Simulation summary

Q: What does a mean-field microkinetic model on r2SCAN+rVV10//rev-vdW-DF2 (worse than guessing on published processes) give for NbSi2 thermal ALD with alternating Nb(CH3O)5 and SiH4 pulses, Nb(CH3O)5 first, on Si-terminated NbSi2(10-12) (doses: 10 Pa for 2 s then 100 Pa for 10 s, with 5 s purges) (remark: this model missed its lab check; growth from the precursor alone may be false; the model has no sink for the precursor's carbon, so any that stays limits growth; saturation is unsure, as dense layers rebuild the surface; no growth of NbSi2, with solid SiO2 favoured; that may be false, as this functional puts deposition too far uphill)?
A: The net Nb GPC at 100 °C is 0.030 atoms/nm² and the net Si GPC at 100 °C is 0.059 atoms/nm².